Simulation summary

1. CsCl-type MgLa: HSE03 density of states within about 0.2 eV of the Fermi level 0.870 states/eV per atom, mean Fermi velocity 4.073 10⁵ m/s